First-principles data

Within DFT (r2SCAN), an O atom (bonded to 4 In; 3.23 Å from the defect) at an O vacancy (charge +2; the missing O was bonded to 3 In; nearest metals In at 2.5 Å, In at 2.9 Å, In at 3.2 Å, In at 3.6 Å and In at 3.8 Å) in amorphous In$_{2}$O$_{3}$ (remark: such values missed their lab check; a learned potential made the glass; includes a lasting rearrangement of the glass) is found to have a ¹⁷O C_Q of -3.03 MHz and an EFG asymmetry parameter η of 0.21.
Within DFT-LDA, antipolar orthorhombic (Pbca) HfO2 with Y on 6.25% of the cation sites and compensating vacancies on 1.56% of the O sites, with the dopants filling adjacent cation planes in turn, normal to the polar phase's b axis (Hf$_{30}$Y$_{2}$O$_{63}$ periodic cell, no epitaxial constraint, relaxed lattice) is found to have a min(a$_{pc}$, b$_{pc}$, c$_{pc}$) of 4.965 Å, a pseudocubic lattice parameter b$_{pc}$, with a$_{pc}$ ≤ b$_{pc}$ ≤ c$_{pc}$ of 5.026 Å and a longest pseudocubic axis of 5.190 Å.
BHF$_{2}$ on Mo(111) was studied in optB88-vdW//rev-vdW-DF2 (remark: the same calculation in rev-vdW-DF2 missed its lab check), where its E$_{ad}$ (negative = bound) equals -1.19 eV and its reaction energy to form it from the gases HF, BH$_{3}$ and H$_{2}$ equals -4.20 eV.
Within DFT (r2SCAN), a Ga atom (bonded to 4 O; 3.57 Å from the defect) at an O vacancy holding one H (charge -1; as H on metal; the missing O was bonded to 2 In and 1 Zn; nearest metals Zn at 1.4 Å, Ga at 1.5 Å, In at 2.4 Å, Zn at 2.9 Å and Zn at 3.5 Å) in amorphous InGaZnO$_{4}$ generated with a cooling rate of 3 K/ps (remark: not checked against measurements; a learned potential made the glass; metals trap two of the electrons, and in HSE06 such forms are almost never as stable as charge +1; without the cell's charged background, about 0.2 eV higher per unit of positive charge; with the core hole its sign may differ) is found to have a ΔE$_{B}$(Ga 1s, initial state) with respect to the pristine-film Ga average of 0.38 eV and a defect-induced initial-state shift in the Ga 1s binding energy of the same atom of 0.15 eV.
An O atom (bonded to 3 In and 1 Zn at 2.00 to 2.19 Å) in amorphous In-Ga-Zn-O (In:Ga:Zn = 3:1:2) (defect-free, melt-quenched sample 3) was studied in r2SCAN with semicore states (remark: such values missed their lab check; a learned potential made the glass), where its ¹⁷O C_Q equals -1.58 MHz.
Within ωB97X-D3(BJ), gaseous MgCl(NH2)⁺ (doublet, cation of: amidochloromagnesium) is found to have a r(Mg-Cl) of 2.121 Å, a r(Mg-N) of 2.092 Å and an angle Cl-Mg-N of 180 degrees.
the reaction dmpd* → CH3C(CH)CHC(CH2)CH3* + H* on Ru(0001) (dmpd: 2,4-dimethylpentadienyl) was studied in RPBE//rev-vdW-DF2 (remark: not checked against measurements), where its reaction energy relative to isolated adsorbed species, without coadsorbate interactions equals -0.43 eV.
the gas-phase reaction AlHBr2 → AlBr + HBr was studied in transition-state theory on r2SCAN-D4//PBE0-D3(BJ) with Lindemann falloff (remark: the same calculation in ωB97M-V missed its lab check on main-group rates), where its log10(k/s⁻¹) at 300 °C and 100 Pa N$_{2}$ equals -10.9.
wurtzite GaN with Ca on 25% of the cation sites and Sn on 25% of the cation sites (stress-free, one quasi-random Ga24Ca12Sn12N48 cell) was studied in DFT (r2SCAN) (remark: the same calculation in HSE06 missed its lab check), where its calculated E$_{g}$ (counting any defect levels) equals 0.36 eV.
The etch step CH2F2(g) → CH2F (on 1 O) + F (on 1 Zr) (CH2F2 breaking its C-F bond) on bare ($\bar{1}$11) surface of monoclinic ZrO$_{2}$ (simulation cell of 1.33 nm²) was studied in r2SCAN+rVV10, where its highest occupied level of the slab relative to the vacuum level before reaction equals -6.88 eV, its vacuum-referenced lowest unoccupied eigenvalue of the slab prior to the step equals -2.72 eV and its change Δp in the outward component of the cell's electric dipole moment from the starting surface to the activated complex equals 0.10 e Å.
Pb at the Σ9 (221)[1-10] symmetric tilt grain boundary in fcc Au (one solute atom per 0.77 nm²) was studied in RPBE (remark: only its sign in r2SCAN was checked against measurements), where its Δ(2γ_int) per solute atom in the Rice-Wang model, solute at its most stable site on either fracture surface (negative = embrittling) equals -0.72 eV.
A Ga atom (bonded to 4 O; 3.27 Å from the defect) at an O vacancy (charge +2; the missing O was bonded to 1 In, 1 Ga and 1 Zn; nearest metals Zn at 2.4 Å, In at 2.9 Å, Ga at 3.2 Å, Ga at 3.3 Å and Ga at 3.4 Å) in amorphous In-Ga-Zn-O (In:Ga:Zn = 1:3:2) was studied in HSE06 on r2SCAN geometries (remark: such values missed their lab check; a learned potential made the glass), where its ⁷¹Ga quadrupole coupling constant (C_Q) equals 24.1 MHz.
Within optB88-vdW//rev-vdW-DF2, the dissociation of TaF$_{2}$* into TaF* and F* on N-terminated ε-TaN(10$\bar{1}$1) (remark: this method puts whole depositions too far uphill) is found to have a reaction energy relative to isolated adsorbed species, without coadsorbate interactions of -0.17 eV.
RuO4 adsorbed on a full inhibitor layer of 1,2,4-triazole (bound by triazole → C2H2N3* + ½ H2; 5.6 per nm²) on pristine TiN(100) (1.78 nm² supercell, gas pressure 10 Pa) was studied in transition-state theory on optB88-vdW//r2SCAN+rVV10 (remark: not checked against measurements; with estimated vibrations), where its lg θ$_{eq}$ for molecular adsorption at 250 °C, with no reactions considered equals -7.1.
NiSi (MnP-type), (110) twin boundary, Cl on Ni site (Ni-site substitution at the loosest site, GB area per solute 0.68 nm²) was studied in DFT (r2SCAN) (remark: not checked against measurements; the solute relaxes over 1 Å off that site), where its segregation energy E$_{seg}$ (zero: solute substituting in bulk NiSi, negative: bound) equals -1.18 eV.
AlMe2Cl adsorbed on hydroxylated wurtzite ZnO(0001), with 5.6 bridging OH per nm² (0.92 intact molecules per nm²) was studied in HSE06-D3//r2SCAN+rVV10 (remark: not checked against measurements; the slab has an unscreened polarization field; counts from the monomer, though the vapour can be largely dimers; at best metastable, as a reacted form is lower in r2SCAN+rVV10; a bond of the surface opens), where its energy of adsorption, negative when adsorption is favorable equals -3.32 eV.